formula  symmetry  system  theory  volume [Å³/atom]
hexagonal MgLa4OS6  P6_3mc  +2% [0001] uniaxial strain  DFT-PBE  22.7